Calculated properties

half-Heusler LuNiBi, -1.5% biaxial strain parallel to (001), zero out-of-plane strain / MACE-MPA-0+D3(BJ) (machine-learned potential) (remark: without LO-TO splitting) / top zone-centre optical mode: 181 cm-1
Na4SeSO8 (space group F222, no. 22), under uniaxial strain of -3.6% in the [100] direction, other dimensions fixed / r²SCAN / energy difference ΔE with respect to the unstrained lattice: 4.956 meV/atom / uniaxial stress (+ tensile, − compressive): -3.500 GPa
Ir (space group Fd-3m) / PET-OMAD-S (machine-learned potential) / ΔE vs. FCC: 841.8 meV/atom
WMo3SSe7 (space group P3m1, no. 156) / rev-vdW-DF2 / heat of formation: -0.69 eV atom⁻¹
CoAlNi (space group P3m1, no. 156) / PBEsol / heat of formation: -0.14 eV atom⁻¹
Sr2PdAu3Ge4 (space group C222) / r²SCAN / DOS within ~0.4 eV of EF: 0.374 states/eV per atom
SnPtCo2O4 (space group C2/m, no. 12) / PET-OMAD-S (machine-learned potential) (remark: without LO-TO splitting) / top zone-centre optical mode: 622 cm-1
Ge3Si11 (space group Imm2), +1.5% uniaxial strain along [100] / GFN1-xTB (tight binding) / atomic volume: 22.6 A^3/atom
MoPtTe4 (space group P-6m2, no. 187) / rVV10 / K0: 37 GPa
BaMgTe4 (space group P2_1/c, no. 14) / LAK / atomic volume: 38.4 A^3/atom
Mg4OsN4 (space group P-43m, no. 215) / PBEsol (remark: doubtful) / DOS within ~0.2 eV of EF: 0.584 states/eV per atom
TiPdSi2 (space group Pmn2_1, no. 31), +3% [100] uniaxial strain / PBE / longest Ti bond length in the first coordination shell: 3.385 Å / mean ε_trans: -1.224 %
Zr2NiCo3 (space group R-3m, no. 166) / EAM (force field) / K0: 160 GPa
La5Pb3 (space group P63/mcm), -1.2% biaxial strain in the (0001) plane / PET-MAD-S 1.6 (machine-learned potential) / energy difference ΔE with respect to the unstrained lattice: 2.312 meV/atom / average in-plane stress (σxx + σyy)/2 (tensile > 0): -0.906 GPa
GeCrTe3, sheet / PW91 / E_vac − E_CBM: 4.64 eV
cubic SrTiO3 (space group Pm-3m), -2% biaxial strain in the (001) plane / r²SCAN / energy difference ΔE with respect to the unstrained lattice: 13.26 meV/atom / average in-plane stress (σxx + σyy)/2 (tensile > 0): -8.900 GPa
W3ZrSe8 (space group Pmm2), +0.5% uniaxial strain along [001] / PBE+D3(BJ) / atomic volume: 20.8 A^3/atom
Na3TlF6 (space group Fm-3m) / PBEsol / theoretical Eg^dir: 3.522 eV
YScAl2O6 (space group P2_1/c, no. 14) / r²SCAN / hole effective mass mh* harmonically averaged over directions: 1.253 m_0
LaYO3 (space group P3m1) / HSE06@PBE / theoretical Eg^dir: 6.314 eV
CSi3O8 (space group Cmmm, no. 65) / PBEsol (remark: doubtful: the cell is unstable against strain in DFT) / Voigt–Reuss–Hill shear modulus: 125.8 GPa / Young's modulus (Voigt–Reuss–Hill average): 322.7 GPa
Sr2ZrNbO6 (space group P4/mmm) / SevenNet-l3i5 (machine-learned potential) / heat of formation: -2.95 eV atom⁻¹
InGaS2, sheet, +1.5% biaxial strain in its plane / PW91 (remark: doubtful) / VBM depth below vacuum: 6.33 eV
Ba6SiGeO10 (space group I-42m, no. 121), (110)-plane biaxial strain: -1% / rigid-ion Morse (force field) / energy difference ΔE with respect to the unstrained lattice: 1.376 meV/atom / average in-plane stress (σxx + σyy)/2 (tensile > 0): -1.297 GPa